According to rMS-RPBEl, intermetallic Ni₃Au₂In₂ [No. 166] has an electronic density of states near the Fermi level (within about 0.2 eV) of 0.579 states/eV per atom. According to HSE06, a neutral vacant P site (Vac_{P}) (site 2 of 7) in In₇AlP₇As [No. 6] (pure-element reservoirs, 32-atom supercell) (remark: doubtful: it includes the strain energy of another functional's geometry) has a formation energy of 2.66 eV.